AgInTeS in No. 24 was studied in LDA, where its cell volume per atom equals 27.5 Å3/atom.